Computed values

1. monoclinic WHf$_{2}$VO$_{8}$ (Pm), using the WTi$_{2}$VO$_{8}$ cell parameters: PBEsol near-Fermi-level density of states (DOS, window half-width ≈ 0.4 eV) 0.300 states/eV per atom, spin polarization around the Fermi energy 49.94 %, largest single-site spin moment (m$_{max}$) 1.194 μ_B
2. trigonal Hf$_{2}$ZrNbS$_{8}$ (P$\bar{3}$m1), (0001) biaxial strain, ε$_{∥}$ = -3%, ε$_{⊥}$ = 0: PBE+D3(BJ) near-Fermi-level density of states (DOS, window half-width ≈ 0.4 eV) 0.205 states/eV per atom, E$_{strain}$ 22.34 meV/atom, average in-plane stress (tensile positive) -5.934 GPa
3. orthorhombic MnFe$_{2}$Pd$_{4}$Ni$_{5}$ (Pmm2), +1.2% isotropic strain within the (100) plane: PBEsol near-Fermi-level density of states (DOS, window half-width ≈ 0.4 eV) 0.781 states/eV per atom, spin polarization around the Fermi energy -43.60 %, largest single-site spin moment (m$_{max}$) 3.682 μ_B, E$_{strain}$ 2.748 meV/atom, average in-plane stress (tensile positive) 2.880 GPa
4. cubic Pt$_{2}$SiO$_{4}$ (Fd$\bar{3}$m), using the Ni$_{2}$SiO$_{4}$ cell parameters: PBEsol near-Fermi-level density of states (DOS, window half-width ≈ 0.4 eV) 0.696 states/eV per atom
5. monoclinic TaWSe$_{4}$ (C2/m), +3% uniaxial deformation along [001], cell otherwise fixed: optB88-vdW (remark: doubtful) near-Fermi-level density of states (DOS, window half-width ≈ 0.4 eV) 0.458 states/eV per atom
6. CoNi4Si10 (Immm), +2.4% biaxial strain in the (001) plane: LDA near-Fermi-level density of states (DOS, window half-width ≈ 0.4 eV) 0.244 states/eV per atom
7. monoclinic ZrTi$_{6}$N$_{7}$ (C2/m), -1.5% isotropic strain within the (001) plane: PBE near-Fermi-level density of states (DOS, window half-width ≈ 0.4 eV) 0.393 states/eV per atom
8. MnFe2Ni9 (P-3m1), +1.5% biaxial strain in the (0001) plane: PBEsol near-Fermi-level density of states (DOS, window half-width ≈ 0.4 eV) 0.847 states/eV per atom, spin polarization around the Fermi energy -36.79 %, largest single-site spin moment (m$_{max}$) 3.221 μ_B, E$_{strain}$ 6.605 meV/atom, average in-plane stress (tensile positive) 6.324 GPa
9. orthorhombic Ti$_{4}$Hf$_{4}$CN$_{7}$ (Amm2), using the Ti$_{4}$V$_{4}$CN$_{7}$ cell parameters: PBE near-Fermi-level density of states (DOS, window half-width ≈ 0.4 eV) 0.270 states/eV per atom
10. orthorhombic WTiO$_{4}$ (Pmn2$_{1}$), +2% isotropic strain within the (001) plane: PBEsol near-Fermi-level density of states (DOS, window half-width ≈ 0.4 eV) 0.451 states/eV per atom, E$_{strain}$ 7.251 meV/atom, average in-plane stress (tensile positive) 5.639 GPa
11. monoclinic TiTaCN (Cm): PBEsol near-Fermi-level density of states (DOS, window half-width ≈ 0.4 eV) 0.331 states/eV per atom
12. hexagonal MoAl$_{5}$ (P6$_{3}$22): LDA near-Fermi-level density of states (DOS, window half-width ≈ 0.4 eV) 0.199 states/eV per atom
13. trigonal In$_{2}$Al$_{4}$NSb$_{5}$ (P3m1): LDA near-Fermi-level density of states (DOS, window half-width ≈ 0.4 eV) 0.144 states/eV per atom
14. monoclinic TaAsO (C2/m): PBEsol near-Fermi-level density of states (DOS, window half-width ≈ 0.4 eV) 0.287 states/eV per atom
15. orthorhombic VCo$_{2}$NiSi$_{2}$ (Pmn2$_{1}$), at 4 gigapascals: PBE near-Fermi-level density of states (DOS, window half-width ≈ 0.4 eV) 0.969 states/eV per atom
16. W2MoVS8 (Pmm2), -2% uniaxial strain along [001]: PBE+D3(BJ) near-Fermi-level density of states (DOS, window half-width ≈ 0.4 eV) 0.248 states/eV per atom, E$_{strain}$ 5.015 meV/atom, uniaxial stress (tension positive) -4.540 GPa
17. orthorhombic WMoSi$_{4}$ (Cmme): optB88-vdW near-Fermi-level density of states (DOS, window half-width ≈ 0.4 eV) 0.127 states/eV per atom
18. hexagonal ScNi$_{6}$AsP$_{3}$ (P$\bar{6}$m2), [0001] axis strained uniaxially by -1.2%: PBEsol near-Fermi-level density of states (DOS, window half-width ≈ 0.4 eV) 0.563 states/eV per atom
19. orthorhombic MnCoNi$_{2}$ (Pmmm), [100] axis strained uniaxially by -3.6%: PBEsol near-Fermi-level density of states (DOS, window half-width ≈ 0.4 eV) 1.303 states/eV per atom, largest single-site spin moment (m$_{max}$) 2.706 μ_B, uniaxial stress (tension positive) -12.25 GPa
20. trigonal Al$_{7}$Ge$_{2}$Si$_{7}$ (P3m1), using the Sn$_{7}$Ge$_{2}$Si$_{7}$ cell parameters: LDA near-Fermi-level density of states (DOS, window half-width ≈ 0.4 eV) 0.518 states/eV per atom
21. CrC (Fm-3m): PBEsol near-Fermi-level density of states (DOS, window half-width ≈ 0.4 eV) 1.043 states/eV per atom
22. trigonal AuCuSn$_{2}$ (P3m1): PBEsol near-Fermi-level density of states (DOS, window half-width ≈ 0.4 eV) 0.337 states/eV per atom
23. trigonal Au$_{7}$Pd$_{3}$Sn$_{2}$Bi$_{3}$ (P3m1): PBE near-Fermi-level density of states (DOS, window half-width ≈ 0.4 eV) 0.399 states/eV per atom
24. monoclinic MoVSe$_{4}$ (Pc), using the ZrVSe$_{4}$ cell parameters: SCAN near-Fermi-level density of states (DOS, window half-width ≈ 0.4 eV) 0.421 states/eV per atom, spin polarization around the Fermi energy 88.66 %, largest single-site spin moment (m$_{max}$) 1.892 μ_B